the reaction HCO* → CO* + H* on Al-terminated NiAl(100) by r2SCAN+rVV10//rev-vdW-DF2 (remark: the same calculation in rev-vdW-DF2 missed its lab check) => forward activation barrier from the adsorbed reactant 1.85 eV